DFT results

Formula  Symmetry  System  Theory  Remark  Initial-state contribution to the C 1s XPS binding-energy shift from the pristine crystal, averaged over 2 atoms 3.5 Å from the defect centre [eV]  Initial-state shift in C 1s core-electron binding energy (ΔCEBE) from its perfect-crystal value, for a single atom 3.9 Å from the defect center [eV]  Initial-state contribution to the C 1s XPS binding-energy shift from the pristine crystal, averaged over 2 atoms 4.1 Å from the defect centre [eV]  Initial-state contribution to the C 1s XPS binding-energy shift from the pristine crystal, averaged over 2 atoms 4.5 Å from the defect centre [eV]
4H-SiC  P63mc  complex formed by P incorporated on the C sublattice and Si on the C site (PC–SiC), 4H, q = +1, C site with 4 Si at 1.88–1.90 Å and C site with 4 Si at 1.89 Å  r2SCAN  such values missed their lab check  0.51  0.52  0.46  0.41